First-principles data

formula & symmetry & theory & remark & energy of mixing from GaAl2B5N8 and GaIn2B5N8 in the Pm structure [meV/atom] \\
\hline
GaAlInB5N8 & Pm & PBE & doubtful: it includes the strain energy of another functional's geometry & 100.0 \\